First-principles data

An Ag atom occupying an In lattice site (Ag_In) (next to 4 Au and 2 Ni) in Au5In4Ni in P-1 (1/12 substitution) was studied in PBEsol, where its density of states within about 0.4 eV of the Fermi level equals 0.391 states/eV per atom.
Within PBEsol+D3(BJ), a (010) slab of Cs2PbS4Zn2 in C2/m (8.1 Å thin film) is found to have an electron affinity of 2.25 eV.